First-principles data

Q: What does r2SCAN+rVV10 give for K₃Y₂USe₆ [C2/m, #12]?
A: The field gradient Vzz (Y) is 0.95 ×10²¹ V/m² and the field gradient's asymmetry (Y) is 0.00.

Task: estimate the r2SCAN result for Ag₂Zn₃Ga₈ [Cmmm, #65].
Answer: field gradient Vzz (Ag) 2.82 ×10²¹ V/m² and field gradient's asymmetry (Ag) 0.83